Calculated properties

orthorhombic magnesium yttrium telluride Mg₃YTe₄ (space group Cmmm); OFR2; density of electronic states g(E) within roughly 0.2 eV on either side of the Fermi level: 0.372 states/eV per atom
In4GaP3As2 (space group Imm2), -1% biaxial strain in the (001) plane; HSE; calculated electronic band gap: 1.0 eV
rhombohedral tantalum molybdenum nitride TaMo₂N₃ (space group R32); LDA; density of electronic states g(E) within roughly 0.2 eV on either side of the Fermi level: 0.513 states/eV per atom
Ni3Al (space group I4/mmm); r²SCAN; heat of formation: -0.4 eV atom⁻¹ [experiment: Ni3Al (L1_2, Pm-3m): formation enthalpy -36.6 kcal/mol]
monoclinic aluminum tantalum niobium oxide Al₂TaNbO₈ (space group Cm); SevenNet-0+D3(BJ) (machine-learned potential); bulk modulus: 182 GPa
GaAl4AsSb4 (space group Imm2); optPBE-vdW; calculated lowest direct bandgap: 0.608 eV
tetragonal NbSe (niobium monoselenide) (space group P4/nmm); r²SCAN; heat of formation: -0.7 eV atom⁻¹
NbIr2Co (space group Ama2); PET-OMat-S (machine-learned potential); lowest Γ-point phonon frequency excluding acoustic modes (imaginary reported as negative): 93.69 cm-1
orthorhombic zirconium tin telluride ZrSnTe₄ (space group Cmc2₁); r²SCAN+rVV10; cell length a: 4.080 angstrom; b-axis length: 16.48 angstrom; c-axis length: 11.47 angstrom; ρ: 6.202 g/cc; avg. NN distance rNN: 2.836 angstrom
orthorhombic intermetallic CuZnGa₂ (space group Cmcm); r²SCAN+SOC; density of electronic states g(E) within roughly 0.2 eV on either side of the Fermi level: 0.236 states/eV per atom
rhombohedral strontium copper fluoride SrCu₆F₈ (space group R-3); r²SCAN; average electron effective mass: 1.09 m_0
tetragonal Sc₄CPb₂ (space group I4/mmm); PET-OMat-S (machine-learned potential); arithmetic mean of the Voigt and Reuss shear moduli: 42.39 GPa; Young's modulus (Voigt–Reuss–Hill average): 106.7 GPa; C11: 166.9 GPa; C12: 35.06 GPa; C13: 26.09 GPa; C33: 156.5 GPa
PtCu3Al4 (space group P4/mmm); MACE-MPA-0 (machine-learned potential); C11: 112.2 GPa; C12: 133.5 GPa; C13: 118.8 GPa; C33: 201.7 GPa; C44: 74.55 GPa
orthorhombic intermetallic CoPd₂Ni₅ (space group Cmmm); EAM (force field) (remark: without LO-TO splitting); highest phonon wavenumber at q = 0 (without LO–TO splitting): 288 cm-1
IrSF (space group P3m1); SCAN+rVV10; volume: 15 Å^3/atom
cubic Cs₂IrF₆ (caesium hexafluoroiridate(IV)) (space group Fm-3m), +3% isotropic strain within the (111) plane; AM05; magnetic moment: 0.1 μB per atom
C8H9N3O2Se2 (space group P-1); LDA; bulk modulus: 18 GPa
orthorhombic palladium aluminum antimonide Pd₆AlSb (space group Amm2); N12 (remark: doubtful: it includes the strain energy of another functional's geometry); total energy with respect to the P4/mmm-ordered phase: 2.417 meV/atom
monoclinic magnesium copper aluminum telluride MgCuAlTe₃ (space group Cm); GGA-PBEsol (remark: doubtful); reciprocal of the direction-averaged inverse hole effective mass: 0.292 m_0
BaCa2GaO4F (space group I4/mcm), on the lattice of BaSr2GaO4F; r²SCAN (remark: doubtful); reciprocal of the direction-averaged inverse hole effective mass: 2.468 m_0
trigonal zirconium chromium aluminum carbide ZrCr₃Al₂C₂ (space group P3m1); HSE; C33: 325.6 GPa; C44: 157.9 GPa; νH: 0.207; longitudinal acoustic velocity (polycrystalline average): 8.153 km/s; isotropic aggregate VS: 4.953 km/s; θD from the mean sound velocity: 710.0 K
monoclinic GaSbSe (space group Cm); r²SCAN+rVV10; ρ: 5.095 g/cc; avg. NN distance rNN: 2.514 angstrom; cell length a: 15.58 angstrom; b-axis length: 3.906 angstrom; c-axis length: 6.315 angstrom; β angle of the conventional unit cell: 113.4 degrees
rhombohedral GeSb₂Te₄ (GST-124) (space group R-3m), +4.5% isotropic strain within the (0001) plane; LDA; density of electronic states g(E) within roughly 0.2 eV on either side of the Fermi level: 0.496 states/eV per atom
monoclinic niobium cobalt tin antimonide Nb₈Co₄SnSb₃ (space group Cm), -2.4% isotropic strain within the (100) plane; HSE (remark: doubtful: the cell's symmetry or starting geometry may have kept it from a lower structure); volume: 17 Å^3/atom